First-principles data

According to transition-state theory on rev-vdW-DF2//r2SCAN+rVV10, MoO2Cl2 adsorbed on a full inhibitor layer of benzotriazole (bound by benzotriazole → C6H4N3* + ½ H2; 5.0 per nm²), less one molecule per cell, on clean (100) surface of TiN (supercell area 1.78 nm², p_gas = 10 Pa) (remark: not checked against measurements; it binds more strongly between the inhibitors; its electronic state is in doubt; with estimated vibrations) has a log10 θeq of the intact molecule at 400 °C, neglecting reactions of -10.6.
According to transition-state theory on HSE06-D3(BJ)//r2SCAN+rVV10, diethyl disulfide adsorbed on amorphous Al2O3 with 7.2 OH per nm² (1.11 nm² cell, gas at 10 Pa) (remark: not checked against measurements; one patch of a glass that a learned potential made; the slab has a lower form) has a log10 θeq of the intact molecule at 250 °C, neglecting reactions of -2.3.
At the transition-state theory on ωB97M-V//r2SCAN+rVV10 level, dicarbonyl(cyclopentadienyl)(ethyl)ruthenium adsorbed on a full inhibitor layer of acetic acid (bound by AcOH + OH* → C2H3O2* + H2O; 0.7 per nm²) on methylated a-SiO2 representing SiOCH, with surface densities of 2.8 nm⁻² for Si-CH3 and 1.4 nm⁻² for OH (supercell area 1.45 nm², p_gas = 10 Pa) (remark: not checked against measurements; one patch of a glass that a learned potential made; the slab may have a lower form; with estimated vibrations) shows a log10 θeq of the intact molecule at 250 °C, neglecting reactions of -8.8.
According to transition-state theory on rev-vdW-DF2//r2SCAN+rVV10, HfCl4 adsorbed on a full inhibitor layer of hexafluoroacetylacetone (enol) (bound by Hhfac → C5HO2F6* + ½ H2; 2.0 per nm²) on bare W(110) (1.48 nm² cell, gas at 10 Pa) (remark: not checked against measurements; with estimated vibrations) has a log10 θeq of the intact molecule at 250 °C, neglecting reactions of -10.2.
At the transition-state theory on HSE06-D3(BJ)//r2SCAN+rVV10 level, MoOF4 adsorbed on model of the native oxide film on cobalt, wurtzite CoO(0001) with bridging OH at a surface density of 5.7 nm⁻² (supercell area 1.40 nm², p_gas = 10 Pa) (remark: not checked against measurements; includes a rearrangement of the surface) shows a log10 θeq of the intact molecule at 250 °C, neglecting reactions of 0.0.
According to transition-state theory on rev-vdW-DF2//r2SCAN+rVV10, tetrakis(dimethylamido)hafnium adsorbed on a full inhibitor layer of dichlorodimethylsilane (bound by SiMe2Cl2 + H* → SiC2H6Cl* + HCl; 2.6 per nm²) on non-crystalline Si3N4 with 4.3 surface NH2 and 4.3 surface NH per square nanometer (supercell area 1.16 nm², p_gas = 10 Pa) (remark: not checked against measurements; one patch of a glass that a learned potential made; the slab has a lower form; with estimated vibrations) has a log10 θeq of the intact molecule at 250 °C, neglecting reactions of -9.6.
At the transition-state theory on HSE06-D3(BJ)//r2SCAN+rVV10 level, Mo(CO)6 adsorbed on NH2/NH3-terminated AlN(0001), with NH2 on 3/4 and NH3 on 1/4 of the topmost Al atoms (supercell area 1.00 nm², p_gas = 10 Pa) (remark: not checked against measurements; the polar slab has an unscreened field) shows a log10 θeq of the intact molecule at 250 °C, neglecting reactions of -8.9.
At the transition-state theory on rev-vdW-DF2//r2SCAN+rVV10 level, pentakis(dimethylamido)tantalum adsorbed on a full inhibitor layer of aniline (bound by aniline → C6H6N* + ½ H2; 1.9 per nm²) on bare (0001) face of ruthenium (supercell area 1.57 nm², p_gas = 10 Pa) (remark: not checked against measurements; with estimated vibrations) shows a log10 θeq of the intact molecule at 250 °C, neglecting reactions of -7.9.
At the transition-state theory on rev-vdW-DF2//r2SCAN+rVV10 level, HfCl4 adsorbed on a full inhibitor layer of ethanol (bound by EtOH + OH* → C2H5O* + H2O; 4.7 per nm²) on OH-terminated amorphous Ta2O5 (4.7 OH nm⁻²) (supercell area 1.27 nm², p_gas = 10 Pa) (remark: not checked against measurements; one patch of a glass that a learned potential made; the slab has a lower form; with estimated vibrations) shows a log10 θeq of the intact molecule at 250 °C, neglecting reactions of -9.8.
At the transition-state theory on optB88-vdW//r2SCAN+rVV10 level, (dimethylamino)trimethylsilane adsorbed on Co(0001) at full monolayer H* coverage on fcc sites (supercell area 0.84 nm², p_gas = 10 Pa) (remark: not checked against measurements; another reaction may be faster) shows a log10 θeq of the intact molecule at 250 °C, neglecting reactions of -6.0.
According to transition-state theory on HSE06-D3(BJ)//r2SCAN+rVV10, methylsilane adsorbed on bare Si(100), with buckled dimers (p(2×2)) (1.18 nm² cell, gas at 10 Pa) (remark: not checked against measurements) has a log10 θeq of the intact molecule at 250 °C, neglecting reactions of -4.9.
At the transition-state theory on r2SCAN+rVV10 level, H2 adsorbed on a full inhibitor layer of (dimethylamino)trimethylsilane (bound by SiMe3(NMe2) + H* → SiC3H9* + C2H7N; 2.5 per nm²) on OH-terminated amorphous HfO2 (6.7 OH nm⁻²) (supercell area 1.19 nm², p_gas = 10 Pa) (remark: this method missed its lab check on layers' densities and losses; one patch of a glass that a learned potential made) shows a log10 θeq of the intact molecule at 250 °C, neglecting reactions of -7.8.